Computed values

wurtzite ZnO (101̄0) slab model (space group P63mc, 6 cation layers, no substrate), 2 by 1 cell, each surface having taken up 2 H₂O for every 34 Å² / r2SCAN+rVV10 (remark: not checked against measurements) / surface stress along the 6.46 Å cell edge (tensile positive) 0.91 N/m / τ_⊥ (surface stress normal to the 6.46 Å cell edge, tension positive) 1.45 N/m / abs. shear surface stress (along the 6.46 Å cell axis) 0.00 N/m